Calculated properties

Formula & Symmetry & Case & Theory & Remark & Result \\
\hline
tetragonal Ti$_{4}$AgAl$_{3}$ & I4/mmm, #139 & - & DFT (PBEsol) & - & N(E) within ~0.2 eV of E$_{F}$ 0.860 states/eV per atom \\
orthorhombic Ta$_{3}$VW$_{4}$ & Cmmm, #65 & - & DFT (PBEsol) & - & N(E) within ~0.2 eV of E$_{F}$ 0.780 states/eV per atom; Voigt–Reuss–Hill shear modulus 72.76 GPa; Young's modulus (Voigt–Reuss–Hill average) 199.7 GPa; Hill-averaged Poisson ratio 0.373; aggregate compressional wave velocity V$_{P}$ 4.554 km s⁻¹; polycrystalline transverse sound velocity 2.052 km s⁻¹ \\
cubic perovskite BaNbO3 & Pm-3m & at 5 GPa & HSEsol & - & N(E) within ~0.2 eV of E$_{F}$ 0.170 states/eV per atom \\
orthorhombic Mg$_{2}$RuIn & Imm2, #44 & - & SCAN & - & N(E) within ~0.2 eV of E$_{F}$ 0.240 states/eV per atom; mean Fermi speed 5.444 10⁵ m/s \\
tetragonal Zr$_{4}$TiZn & P4/mmm, #123 & - & DFT (PBEsol) & - & N(E) within ~0.2 eV of E$_{F}$ 1.176 states/eV per atom; Voigt–Reuss–Hill shear modulus 33.29 GPa; Young's modulus (Voigt–Reuss–Hill average) 90.12 GPa; elastic stiffness constant C$_{11}$ 146.7 GPa; elastic stiffness constant C$_{12}$ 63.01 GPa; elastic stiffness constant C$_{13}$ 93.79 GPa \\
cubic Ni$_{2}$CoGa & F-43m, #216 & - & OFR2 & - & N(E) within ~0.2 eV of E$_{F}$ 1.253 states/eV per atom; mean Fermi speed 2.334 10⁵ m/s; spin polarization near the Fermi level -65.25 %; largest on-site spin moment 1.403 Bohr magnetons \\
trigonal TiW$_{2}$ & P-3m1, #164 & - & AM05 & - & N(E) within ~0.2 eV of E$_{F}$ 1.043 states/eV per atom; mean Fermi speed 3.866 10⁵ m/s \\
Ge3Pb5 & R3m & - & mTASK & - & N(E) within ~0.2 eV of E$_{F}$ 0.175 states/eV per atom \\
B2 RhAl & Pm-3m & +2% uniaxial strain along [110], other dimensions held & hybrid DFT (HSE06) & - & N(E) within ~0.2 eV of E$_{F}$ 0.181 states/eV per atom; mean Fermi speed 7.743 10⁵ m/s; E$_{strain}$ 5.852 meV/atom; uniaxial stress σ (positive in tension) 7.091 GPa \\
rhombohedral CuGe$_{4}$SSe$_{4}$ & R3m, #160 & - & DFT (PBEsol) & - & N(E) within ~0.2 eV of E$_{F}$ 0.337 states/eV per atom \\
Lu6AlGaN2 & Fm-3m & - & rVV10+SOC & - & N(E) within ~0.2 eV of E$_{F}$ 0.378 states/eV per atom \\
orthorhombic ZrNbSi & Ima2, #46 & - & WC & - & N(E) within ~0.2 eV of E$_{F}$ 0.602 states/eV per atom \\
ScZr3Sn2 & P-4m2 & - & MS0 & - & N(E) within ~0.2 eV of E$_{F}$ 0.850 states/eV per atom \\
hexagonal NbSnS$_{2}$Se$_{2}$ & P-6m2, #187 & - & r2SCAN+D3(BJ) & - & N(E) within ~0.2 eV of E$_{F}$ 0.607 states/eV per atom \\
orthorhombic GdPdZn$_{2}$Al & Imm2, #44 & - & DFT (r2SCAN) & - & N(E) within ~0.2 eV of E$_{F}$ 0.522 states/eV per atom; spin polarization near the Fermi level 0.62 %; Voigt–Reuss–Hill shear modulus 25.73 GPa; Young's modulus (Voigt–Reuss–Hill average) 70.70 GPa; largest on-site spin moment 7.146 Bohr magnetons; Hill-averaged Poisson ratio 0.374 \\
tetragonal CoAgSn$_{4}$ & P4/mmm, #123 & on the lattice of CoCuSn4 & hybrid DFT (HSE06) & - & N(E) within ~0.2 eV of E$_{F}$ 0.320 states/eV per atom \\
Y2CuAl & Fm-3m & - & DFT (PBEsol) & - & N(E) within ~0.2 eV of E$_{F}$ 0.911 states/eV per atom; mean Fermi speed 2.450 10⁵ m/s; Voigt–Reuss–Hill shear modulus 32.24 GPa; Young's modulus (Voigt–Reuss–Hill average) 83.81 GPa; elastic stiffness constant C$_{11}$ 96.64 GPa; elastic stiffness constant C$_{12}$ 56.39 GPa \\
Zn3Al & R-3m & on the lattice of Au3Al & mBEEF & doubtful & N(E) within ~0.2 eV of E$_{F}$ 0.325 states/eV per atom; mean Fermi speed 10.94 10⁵ m/s \\
orthorhombic V$_{3}$PtB$_{4}$ & Pmmm, #47 & - & DFT (r2SCAN) & - & N(E) within ~0.2 eV of E$_{F}$ 0.750 states/eV per atom \\
orthorhombic TaMo$_{2}$ & Cmcm, #63 & - & SCAN & - & N(E) within ~0.2 eV of E$_{F}$ 0.488 states/eV per atom \\
tetragonal W$_{2}$IrNi & P4/mmm, #123 & - & DFT (LDA) & - & N(E) within ~0.2 eV of E$_{F}$ 0.577 states/eV per atom; mean Fermi speed 4.680 10⁵ m/s \\
hexagonal Lu$_{2}$CS & P6$_{3}$/mmc, #194 & on the lattice of Sc2CS & mBEEF & - & N(E) within ~0.2 eV of E$_{F}$ 0.042 states/eV per atom \\
trigonal GaAlNAs & P3m1, #156 & at 6 GPa & r2SCAN+D3(BJ)-ATM & - & N(E) within ~0.2 eV of E$_{F}$ 0.107 states/eV per atom; directionally averaged bare plasma frequency 2.380 eV; ω$_{p}$ (basal plane) 2.574 eV; intraband plasma energy for polarisation parallel to the c axis 1.935 eV; directionally averaged resistivity–mean free path product 48.89 10⁻¹⁶ Ω m²; ab-plane ρ × λ 39.74 10⁻¹⁶ Ω m² \\
tetragonal VPd$_{2}$Cu & P4/mmm, #123 & - & rev-vdW-DF2 & - & N(E) within ~0.2 eV of E$_{F}$ 0.872 states/eV per atom; mean Fermi speed 3.528 10⁵ m/s \\
cubic ScTiMo$_{4}$ & F-43m, #216 & - & SCAN & - & N(E) within ~0.2 eV of E$_{F}$ 0.757 states/eV per atom \\
tetragonal RuCu & I4$_{1}$/amd, #141 & - & WC & - & N(E) within ~0.2 eV of E$_{F}$ 1.017 states/eV per atom; mean Fermi speed 3.212 10⁵ m/s \\
hexagonal Sc$_{2}$SbS & P-6m2, #187 & - & hybrid DFT (HSE06) & - & N(E) within ~0.2 eV of E$_{F}$ 0.369 states/eV per atom; mean Fermi speed 5.184 10⁵ m/s \\
orthorhombic RuPtO$_{4}$ & Cmmm, #65 & +1.2% biaxial strain in the (001) plane & r2SCAN+SOC & - & N(E) within ~0.2 eV of E$_{F}$ 0.541 states/eV per atom; E$_{strain}$ 3.897 meV/atom; mean in-plane stress σ$_{∥}$ (positive = tensile) 4.802 GPa \\
orthorhombic RhPt$_{2}$ & Immm, #71 & - & hybrid DFT (HSE06) & - & N(E) within ~0.2 eV of E$_{F}$ 1.245 states/eV per atom; mean Fermi speed 4.500 10⁵ m/s \\
VSnS2Te2 & P3m1 & - & r2SCAN+D3(BJ) & - & N(E) within ~0.2 eV of E$_{F}$ 0.345 states/eV per atom; spin polarization near the Fermi level 63.61 %; largest on-site spin moment 1.638 Bohr magnetons \\
cubic Pt$_{6}$AuAs & Fm-3m, #225 & on the lattice of Pt6AuSb & hybrid DFT (HSE06) & - & N(E) within ~0.2 eV of E$_{F}$ 0.704 states/eV per atom \\
RhAg4 & I4/m & +2.4% uniaxial strain along [001], other dimensions held & hybrid DFT (HSE06) & - & N(E) within ~0.2 eV of E$_{F}$ 0.308 states/eV per atom; E$_{strain}$ 4.158 meV/atom; uniaxial stress σ (positive in tension) 3.128 GPa \\